Simulation summary

According to MACE-MPA-0+D3(BJ) (machine-learned potential), KAl$_{2}$NbO$_{6}$ (space group C2/c, No. 15) has a lowest optical phonon frequency at Γ (imaginary shown as negative) of -25.73 cm⁻¹. According to PBEsol+DMFT, a (100)-cut slab of Sr$_{2}$IrO$_{3}$ (≈7-Å-thick layer with the outermost Ir substituted by Cu, indices in the ordered crystal's lattice basis) has a calculated E$_{g}$ of 0.00 eV. At the MS-PBEl level, a free-standing 2D crystal of TaSn$_{2}$S$_{4}$Se$_{2}$ (space group Cm, No. 8) (2-layer) (remark: doubtful: the cells may differ in a second way, such as a distortion that only some of them made, so their differences needn't come from the stated change) shows a DOS within ~0.2 eV of E$_{F}$ of 0.206 states/eV per atom. According to HSE06, a (100)-cut slab of NiS$_{2}$ (nickel disulfide) (around 9 angstroms thick, outermost sulfur swapped out for oxygen) has a workfunction of 5.63 eV. At the r²SCAN+SOC level, Ga$_{5}$NAs$_{4}$ (space group Imm2, No. 44) shows a DOS within ~0.2 eV of E$_{F}$ of 0.012 states/eV per atom. At the N12 level, the neutral potassium self-interstitial in K$_{2}$AuSb (space group Cmcm, No. 63) (pure-element reservoirs, 32-atom supercell) (remark: doubtful: it includes the strain energy of another functional's geometry) shows a ΔE$_{f}$ of 1.61 eV. According to OFR2, a neutral ruthenium vacancy (site 2 of 2) in Ti$_{5}$Ru$_{4}$Zn (space group P4/mmm, No. 123) (40-atom host supercell) has a DOS within ~0.4 eV of E$_{F}$ of 0.473 states/eV per atom. According to PET-OMAD-S (machine-learned potential), W substituting for Sc (next to 3 C) in Sc8C3O (space group R-3m) (1 in 16) has a ΔE$_{sub}$ of 0.46 eV. According to HSEsol, the (100) surface of YScGa (space group P4/nmm) (12.7 Å film) (remark: doubtful: it includes the strain energy of another functional's geometry) has a surface energy per unit area of 1.35 J m-2. According to r²SCAN+rVV10, a free-standing 2D crystal of TaMoS$_{3}$Te (space group P2/m, No. 10) (2-layer) has a DOS within ~0.2 eV of E$_{F}$ of 0.488 states/eV per atom. At the PET-MAD-S 1.6 (machine-learned potential) level, Sc$_{4}$SnSe$_{2}$S (space group Imma, No. 74) shows a heat of formation of -1.57 eV atom⁻¹. At the r²SCAN+SOC level, Ge substituting for Si in Sc2Rh5B2Si (space group P4/mbm) (1 in 4) shows a DOS within ~0.4 eV of E$_{F}$ of 0.250 states/eV per atom.